(0 1 0)-oriented HfTiSi2 surface (space group P21/m, no. 11), film 7.3 angstroms in thickness
functional: PBE
vacuum work function: 3.8 eV

SnCu, (10-10) slab, with a thickness of about 11 Å
functional: RPBE
vacuum work function: 4.1 eV

(1 1 0)-oriented TiCu surface (space group P4/mmm, no. 123), film 3.7 angstroms in thickness
functional: PBE
vacuum work function: 3.8 eV

(0 1 0)-oriented TaNb2C3 surface (space group Immm, no. 71), film 9.0 angstroms in thickness
functional: PBE
vacuum work function: 3.5 eV

monoclinic CoGe (space group C2/m), (100) surface, 5.7 Å film
functional: PBEsol
vacuum work function: 4.5 eV

(1 0 0)-oriented MnVP2 surface (space group Pmn21, no. 31), film 9.2 angstroms in thickness
functional: AM05
remark: doubtful
vacuum work function: 4.4 eV

ZrTiSe4, 2D sheet
functional: PBEsol
vacuum work function: 5.3 eV

lautite (CuAsS), (0 1 0) slab, film 7.7 angstroms in thickness
functional: PBE
vacuum work function: 5.0 eV